| compound | case | functional | remark | net number of Ir atoms deposited per unit area per cycle at 400 °C [atoms/nm²] |
|---|---|---|---|---|
| thermal ALD of Ir on Ir(111) from Ir(acac)(CO)2, then H2O | doses: 10 Pa for 2 s then 100 Pa for 10 s, with 5 s purges, acac: acetylacetonate | a mean-field microkinetic model on optB88-vdW//rev-vdW-DF2 (worse than guessing on published processes) | this model missed its lab check; the model has no sink for the precursor's carbon, so any that stays limits growth; unlimited, CVD-like growth from an endless supply of gas, with solid C favoured | 9.9 |